First-principles data

r2SCAN+rVV10 run on a single Co adatom on Rh(111) with a quarter monolayer of C (remark: not checked against measurements; the search for paths was incomplete; the slab's magnetism may be an artefact; the added element's arrangement is assumed) finished: hopping diffusion barrier in the easiest direction = 1.184 eV
HISS run on Cl on O's site in amorphous Ga-Zn oxide (Ga:Zn = 1:1), at an O site originally bonded to Ga at 1.85 Å, Ga at 1.89 Å, Zn at 1.97 Å (remark: a learned potential made the glass; not checked against measurements; one site in one model; one of its charges may have a lower form; includes a lasting rearrangement of the glass) finished: transition level below conduction band (+1/-1) = 0.02 eV
LAK on r2SCAN geometries run on amorphous In-Ga-Zn oxide (In:Ga:Zn = 1:4:1), In atom (with a share of the trapped electrons; neighbours O at 2.16, 2.21 and 2.30 Å; nearest metal Ga at 2.99 Å; 3.71 Å from the defect) at interstitial H (charge -1; as a hydroxyl; nearest metals Ga at 2.4 Å, Ga at 2.7 Å, In at 2.8 Å, In at 3.0 Å and Ga at 3.1 Å) (remark: such values missed their lab check, which had only other elements; a learned potential made the glass; metals trap two of the electrons, and in HSE06 such forms are almost never as stable as charge +1) finished: quadrupole coupling C_Q of ¹¹⁵In = -380 MHz, field-gradient asymmetry η = 0.62
r2SCAN meta-GGA run on niobium trialuminide (space group No. 139), vacancy-assisted Os migration, occupying the Al lattice site, associated with a missing Al atom (remark: not checked against measurements) finished: solute-vacancy binding energy (positive if they attract) = 0.26 eV
HSE06 ΔSCF on r2SCAN+rVV10 geometries run on hydroxylated α-Al2O3(0001), with 15.3 bridging OH per nm², C atom (in a molecule with no bond to the surface; bonded to 2 C and Si) of intact adsorbed SiPh(OMe)3, coverage 0.73 per nm² (remark: its lab check passed, but had no case like this) finished: core-level C 1s binding energy (from the vacuum level of the adsorbate-free surface, calibrated to one measured line) = 289.39 eV
r2SCAN meta-GGA run on a-Ga-Zn-O (cation ratio Ga:Zn = 2:1), Ga atom (bonded to 4 O; to 5 O without the defect; 3.10 Å from the defect) at interstitial H (charge +1; as a hydroxyl; nearest metals Ga at 2.4 Å, Zn at 2.5 Å, Zn at 2.6 Å, Ga at 2.7 Å and Ga at 3.0 Å) (remark: such values missed their lab check; a learned potential made the glass; includes a lasting rearrangement of the glass) finished: quadrupole coupling C_Q of ⁷¹Ga = -11.9 MHz, field-gradient asymmetry η = 0.79
binary-encounter-Bethe (BEB) theory on G0W0 levels//ωB97X-D3(BJ) run on gaseous SiCpCl3, name: trichloro(cyclopentadienyl)silane (remark: not checked against measurements) finished: total electron-impact ionization cross section at 10 eV = 0.191 Å², total electron-impact ionization cross section at 12 eV = 0.746 Å², total electron-impact ionization cross section at 15 eV = 3.46 Å², total electron-impact ionization cross section at 20 eV = 9.16 Å², total electron-impact ionization cross section at 30 eV = 17.2 Å², total electron-impact ionization cross section at 50 eV = 23.5 Å²
PBEsol on rescaled r2SCAN geometries run on CNTi2 (space group No. 141), O in an interstitial position, O_N plus the kicked-out N atom, p_O2 = 1 bar, competing compounds not considered (remark: not checked against measurements; the lowest interstitial has a host atom off its site, which may take a high barrier to reach; in the undisturbed crystal it would dissolve less, bind to vacancies much more strongly and perhaps move faster) finished: log10 of the solubility in O atoms per host atom (100 °C) = -9.5, log10 of the solubility in O atoms per host atom (400 °C) = -7.1, log10 of the solubility in O atoms per host atom (800 °C) = -6.0
harmonic transition-state theory on r2SCAN+rVV10//rev-vdW-DF2 run on cyclo[C(CH3)(SiI2)CHCHCHCH]* dissociation to cyclo[C(CH3)(SiI)CHCHCHCH]* + I* over the Sc/Si-terminated (010) surface of ScSi (indexed with c < a < b) (remark: the same calculation in rev-vdW-DF2 missed its lab check on barriers; a pose with a barely broken bond is lower; further bonds break past the saddle) finished: log10 of the forward rate constant in s⁻¹ (200 °C) = 10.0, log10 of the forward rate constant in s⁻¹ (300 °C) = 10.4, log10 of the forward rate constant in s⁻¹ (400 °C) = 10.7
TASK on r2SCAN geometries run on CdTe:P (F-43m, N_P = 2.3×10²⁰ cm⁻³, 1.56% of Te sites), non-SOC calculation, ordered array of charge-neutral dopants, undoped r2SCAN+rVV10 cell parameters (remark: not checked against measurements) finished: Fermi level below the valence band edge (undoped host with as many holes in jellium) = 0.081 eV
r2SCAN meta-GGA run on amorphous In-Ga-Zn oxide (In:Ga:Zn = 10:1:1), O atom (bonded to 3 In; 2.71 Å from the defect) at an O vacancy (charge 0; the missing O was bonded to 4 In; nearest metals In at 1.5 Å, In at 1.9 Å, In at 2.4 Å, In at 2.6 Å and In at 3.7 Å) (remark: not checked against measurements; a learned potential made the glass; includes a lasting rearrangement of the glass; with the core hole its sign may differ) finished: initial-state O 1s binding-energy shift (relative to its element's mean in the defect-free film) = -0.38 eV, initial-state O 1s binding-energy shift (relative to the same atom without the defect) = 0.28 eV
r2SCAN meta-GGA run on titanium monocarbide (space group No. 225), vacancy-assisted Bi migration, occupying the Ti lattice site, associated with a missing Ti atom finished: Bader charge of Bi (at the transition state) = 1.14 e, magnetic moment of Bi (at the transition state) = 0 μB, relaxation volume (at the transition state) = 17.2 Å³, shortest Bi-C distance (at the transition state) = 2.21 Å
LAK on r2SCAN geometries run on amorphous In-Ga-Zn oxide (In:Ga:Zn = 1:2:1), O atom (bonded to 3 Ga at 1.89 to 1.92 Å), defect-free, quenched sample 5 (remark: such values missed their lab check; a learned potential made the glass) finished: quadrupole coupling C_Q of ¹⁷O = 5.35 MHz
r2SCAN+rVV10 run on amorphous InGaZnO4 with 6.9 OH per nm², band of the bend of OH bonded to Ga and Mo (mixed with the Mo-Cl stretch of Cl bonded to Mo; the lower in wavenumber of 2 such; one mode per cell) at the reacting site after the step O-H* + MoO2Cl2 → O-MoO2Cl* + HCl, 1.2 nm² cell (remark: such values missed their lab check in r2SCAN+rVV10; one small patch, and a learned potential made the glass; the product may have lower forms; less sure, as it couples to atoms that were held) finished: harmonic wavenumber = 407 cm-1
PBEsol on r2SCAN+rVV10 geometries run on T-phase (P4mm) BaTiO3 (001) layer between two grounded Pt (001) contacts, 17 cation planes thick, ending in TiO2, fcc Pt strained to fit the film, abrupt single-domain model, with Sn in place of all the outermost cations at its top interface, polarized toward the top interface, reached by spontaneous reversal from the opposite polarity (remark: the same calculation in HSE06 missed its lab check) finished: electron barrier (interface that the polarization points away from) = 0.34 eV, electron barrier (interface that the polarization points toward) = 1.30 eV, hole barrier (interface that the polarization points away from) = 1.50 eV, hole barrier (interface that the polarization points toward) = 0.54 eV
LAK on r2SCAN geometries run on a-In-Ga-O (cation ratio In:Ga = 1:5), O atom (bonded to 1 In and 2 Ga; 3.69 Å from the defect) at interstitial H (charge -1; as a hydroxyl; nearest metals Ga at 2.5 Å, Ga at 2.5 Å, Ga at 2.6 Å, Ga at 2.6 Å and Ga at 2.9 Å) (remark: such values missed their lab check; a learned potential made the glass; metals trap two of the electrons, and in HSE06 such forms are almost never as stable as charge +1; includes a lasting rearrangement of the glass) finished: quadrupole coupling C_Q of ¹⁷O = 5.23 MHz